Calculated properties

r2SCAN run on Y4RuZn3 intermetallic (P4/mmm) finished: elastic constant (C11) = 127 GPa, elastic constant (C12) = 52.4 GPa, elastic constant (C13) = 53.0 GPa, elastic constant (C33) = 101 GPa, elastic constant (C44) = 43.2 GPa, elastic constant (C66) = 43.2 GPa
r2SCAN run on Ti2TaIr (P42/mmc) finished: mean Bader charge (Ti) = 1.07 e, mean Bader charge (Ta) = 0.54 e, mean Bader charge (Ir) = -2.68 e
r2SCAN run on Nb2Ga intermetallic (P42/mnm) finished: absorption of a small sphere in water (400 to 700 nm) = 12 μm²/μm³, absorption of a small sphere in water (700 to 1350 nm) = 3.7 μm²/μm³
r2SCAN run on barium chromium nitride (BaCrN2) (Cmce) finished: bulk modulus = 90 GPa
r2SCAN run on Ca3AgAl3 (C2/m) finished: resistivity times mean free path along worst axis = 29.8 ×10⁻¹⁶ Ω m²
r2SCAN run on zirconium titanium ruthenium boride (Zr2TiRu5B2) (P4/mbm) finished: colour CIELAB (L*) = 78, colour CIELAB (a*) = -1, colour CIELAB (b*) = -2, colour CIELAB (C*) = 2
r2SCAN run on Ti2SbP (R3m), 121Sb Mössbauer resonance finished: isomer shift against InSb (Sb) = 0.77 mm/s, quadrupole coupling (Sb) = 2.21 mm/s, field gradient Vzz (Sb) = -5.04 ×10²¹ V/m², field gradient's asymmetry (Sb) = 0.00
r2SCAN run on barium platinum arsenide (Ba2Pt8As) (Amm2) finished: states at Fermi level with spin-orbit coupling = 0.48 per eV per atom
r2SCAN+rVV10 shifted to the HSE06 gap run on francium silver sulfide (FrAgS) (Cmcm) finished: refractive index at 589 nm (along a) = 2.04, refractive index at 589 nm (along b) = 2.24, refractive index at 589 nm (along c) = 2.29
r2SCAN run on Bi2Cu2ZrO4S2 (I4/mmm) finished: elastic constant (C11) = 223 GPa, elastic constant (C12) = 117 GPa, elastic constant (C13) = 71.4 GPa, elastic constant (C33) = 161 GPa, elastic constant (C44) = 38.1 GPa, elastic constant (C66) = 92.6 GPa
r2SCAN run on MoRh8 intermetallic (I4/mmm) finished: shear modulus = 161 GPa, Young's modulus = 406 GPa, Poisson ratio = 0.26, density = 12.2 g/cm³, hydrostatic bulk modulus = 283 GPa, universal anisotropy index = 0.36
HSE06 run on rubidium gallium vanadium fluoride (RbGaVF6) (P312) finished: calculated band gap = 3.15 eV
r2SCAN run on magnesium titanium hydride (Mg7TiH16) (Fm-3m) finished: states at the Fermi level = 0.033 per eV per atom
r2SCAN run on yttrium cobalt germanide (Y4Co3Ge8) (Pmm2) finished: resistivity times mean free path along worst axis = 90.7 ×10⁻¹⁶ Ω m²
r2SCAN+rVV10 run on silver telluride (AgTe2) (Pa-3) finished: permittivity at 633 nm (ε1) = 7.3, permittivity at 633 nm (ε2) = 11
r2SCAN run on lanthanum cobalt germanide (LaCo4Ge6) (I-42m) (remark: metallic, and in good metals electrons carry most of the heat) finished: bulk over shear modulus = 2.08, longitudinal sound speed = 5.34 km/s, transverse sound speed = 2.89 km/s, mean sound speed = 3.22 km/s, Debye temperature = 384 K, minimum lattice thermal conductivity = 0.99 W/(m K)